Within DFT (PBEsol), the (112) surface of ThPd2Si2 (space group I4/mmm) is found to have a work function Φ of 4.1 eV.
KLaTe₂ (space group I4₁/amd, No. 141) was studied in r2SCAN+rVV10, where its computed bandgap equals 1.7 eV.
NaTaO₃ (space group R-3c, No. 167) was studied in r2SCAN+rVV10, where its density ρ equals 7.14 g/cm3 and its cohesive energy equals 6.54 eV/atom. Experiment gives NaTaO3 (Pnma) a density of 7.127 g/cm³ (single crystal).
KNbB2O6 (space group Pmn21) was studied in r2SCAN+rVV10, where its average volume per atom equals 13 Å³/atom.
Cs₆OSe₂ (space group Fm-3m, No. 225) was studied in HSE06+D3, where its computed bandgap equals 3.0 eV.
Within DFT (PBEsol), ThRh₃ (space group Pm-3m, No. 221) is found to have an ω_ln of 14.6 meV and a twice the first moment of the Eliashberg function α²F(ω) of 79 meV².
Hg₃Ta₂O₂F₈ (space group P1, No. 1) was studied in HSE06 hybrid DFT, where its computed bandgap equals 2.2 eV.
NH₄InBr₂ (space group F-43m, No. 216) was studied in HSE06 hybrid DFT, where its computed bandgap equals 3.6 eV.
CuBe₂BS₄ (space group Pmc2₁, No. 26) was studied in r2SCAN meta-GGA, where its net magnetic moment μ equals 0.0 μ_B/atom.
Cs2LuF5 (space group Imm2) was studied in r2SCAN meta-GGA, where its formation enthalpy equals -3.7 eV/atom.
Within r2SCAN+rVV10, PbTe (space group P6₃/mmc, No. 194) is found to have a formation enthalpy of -0.5 eV/atom. When PbTe (Fm-3m) is measured, the formation enthalpy is -70.7 kJ/mol, or -0.366 eV/atom (298 K).
Within r2SCAN meta-GGA, AgGa₂ (space group Fm-3m, No. 225) is found to have an average volume per atom of 19 Å³/atom.
Within r2SCAN meta-GGA, CaZr2N3 (space group Immm) is found to have a net magnetic moment μ of 0.0 μ_B/atom.
TiP₂OS₆ (space group Fdd2, No. 43) was studied in r2SCAN meta-GGA, where its density ρ equals 1.77 g/cm3, its decomposition energy ΔE_d (compound minus competing phases) equals 28 meV per atom and its cohesive energy equals 4.10 eV/atom.
Within r2SCAN, at 300 K with vibrations, Cu₆P₂S (space group I4/mmm, No. 139) is found to have a mean atomic volume at T = 300 K (r²SCAN, lattice vibrations included) of 14.05 Å³/atom.
Within r2SCAN+rVV10, ordered Ba₁.₅Ca₀.₅PCl (space group Cm, No. 8) is found to have a density ρ of 3.76 g/cm3, a decomposition energy ΔE_d (compound minus competing phases) of 31 meV per atom and a cohesive energy of 4.29 eV/atom.
Cs₂TlInF₆ (space group Fm-3m, No. 225) was studied in HSE06 hybrid DFT, where its average volume per atom equals 22 Å³/atom.
La₂MgSi₂Te₂ (space group P-3m1, No. 164) was studied in r2SCAN meta-GGA, where its formation enthalpy equals -1.2 eV/atom.
ordered K₀.₅Na₀.₅IO₃ (space group Pc, No. 7) (start: r²SCAN) was studied in G0W0 from r2SCAN, where its minimum direct G0W0 band gap (r2SCAN starting point) equals 5.39 eV and its minimum direct gap minus fundamental gap from G0W0 on top of r2SCAN equals 0.00 eV.
Within r2SCAN meta-GGA, Sn₄O(PO₄)₂ (space group I-4, No. 82) is found to have a net magnetic moment μ of 0.0 μ_B/atom.
CeHgN₂ (space group R-3m, No. 166) (temperature: 300) was studied in Boltzmann equation in PET-OMat, on a structure that the potential relaxed and DFT didn't, where its coherence (tunnelling) conductivity normalised to total κ_L at 300 K (BTE, MLIP force constants) equals 1 %, its fraction of the scattering of heat-carrying phonons arising from four-phonon (4ph) processes at 300 K in a Boltzmann transport calculation with a machine learning interatomic potential (MLIP) equals 12 % and its mean free path above which phonons carry half of the heat at 300 K (Boltzmann transport, machine-learned potential) equals 72.0 nm.
AgAuCl₄ (space group C2/c, No. 15) was studied in r2SCAN meta-GGA, where its electron DOS mass equals 1.54 mₑ, its smallest principal value of the conduction-band effective mass tensor equals 0.69 mₑ, its largest principal value of the conduction-band effective mass tensor equals 4.25 mₑ, its energy separation to the next conduction band at the CBM equals 0.47 eV, its density of states effective mass of holes m_dh equals 1.82 mₑ and its effective hole mass m_h* along the direction of smallest mass equals 1.20 mₑ.
Within HSE06 hybrid DFT, CuZnGeSi2As5 (space group P1) is found to have an average volume per atom of 21 Å³/atom.
CaMgPd (space group P4/nmm, No. 129) (wavelength: 800, thickness: 10) was studied in PBEsol, for the best-conducting or the mean polarisation, where its lowest plasmon energy for the electric field along the most conductive direction or averaged over directions equals 6.75 eV.